DFT results

the reaction Ru(dmbd)(CO)* → Ru(dmbd)* + CO* on Ru(0001), dmbd: 2,3-dimethylbutadiene by rev-vdW-DF2 (remark: this method missed its lab check) => activation barrier from the adsorbed reactant 0.30 eV
CH3CO* dissociation to CH2CO* + H* at the (110) surface of molybdenum by optB88-vdW//rev-vdW-DF2 (remark: the same calculation in rev-vdW-DF2 missed its lab check) => activation barrier from the adsorbed reactant 0.48 eV